Simulation summary

Sr$_3$V(BO$_3$)$_3$ (space group No. 148) was studied in HSE, where its sizes of the largest moments within atomic spheres (V) equals 1.61 μB.